When Co at the Σ7 (111) twist grain boundary in fcc Cu (one solute atom per 1.16 nm²) is calculated with PBEsol (remark: the same calculation in r2SCAN missed its lab check), the solute binding energy at the most stable site relative to a substitutional site in bulk Cu, negative if bound is 0.02 eV.